Crystal; Symmetry; Case; Functional; Remark; Computed electronic band gap [eV]
W2CoAg; Pmm2; -; r2SCAN-L; -; 0.00
Sr3Mg2P4; C2/m; with the lattice vectors of Sr3Mg2As4; r2SCAN meta-GGA; doubtful: the gap is so narrow that the bands may be crossed or inverted; 0.12
Ga5NAs4; Imm2; -; revTPSS; -; 0.00
C8H10ClN3O; P-1; at 1.5 GPa; DD-RSH-CAM; -; 5.05
Ca3LaTe4; Cmmm; with the lattice vectors of Ca3LaSe4; LAK; -; 0.00
Rb2SrZn2S4; C2/m; with the lattice vectors of Rb2CaZn2S4; DFT-LDA; -; 2.25
Na2TiF6; P-31m; with the lattice vectors of Na2ZrF6; WC+SOC; -; 4.90
Hf3AlN2; Immm; -; r2SCAN meta-GGA; -; 0.00